Calculated properties

Calculations on MnP-type WP (No. 62) with DFT-r2SCAN yield an elastic stiffness constant C44 of 102 GPa, an elastic stiffness constant C55 of 181 GPa and an elastic stiffness constant C66 of 159 GPa.